DFT results

Calculations on the Y-Ir-Ga compound Y2IrGa (space group No. 123) with r²SCAN yield a closest Y–Ga contact distance of 3.02 Å and a closest Y–Ir contact distance of 3.02 Å.
With r²SCAN, we obtain for the scandium titanium tantalum nitride Sc3Ti2TaN6 (space group No. 12) a G-modulus of 188 GPa, a tensile modulus of 455 GPa, a negative ratio of transverse to axial strain of 0.21, a mass density of 6.54 g/cm3, a K of 262 GPa and an A^U of 0.05.